monoclinic zirconia in P2_1/c, complex formed by a Nb dopant on a Zr site and a Sr dopant on a Zr site, most favourable atomic arrangement for each defect charge by DFT-HSE06 (remark: the pair may not be bound; the supercell may bias an open shell's anisotropy; it may have changed its form; not checked against measurements) → strain-induced shift in formation energy under -2% in-plane biaxial strain on (001), q = -3, EF = E_VBM 787 meV
khatyrkite (copper dialuminide), Y dopant on a Cu site by DFT-PBEsol (remark: it may have changed its form; not checked against measurements) → formation energy shift under -2% in-plane biaxial strain on (001) 210 meV
rhombohedral lanthanum aluminate, Sn dopant on an Al site, most favourable atomic arrangement for each defect charge by DFT-HSE06 (remark: rough, as the host's stress is far from linear; it may have changed its form; not checked against measurements) → strain-induced shift in formation energy under -2% in-plane biaxial strain on (001), q = +1, EF = E_VBM 553 meV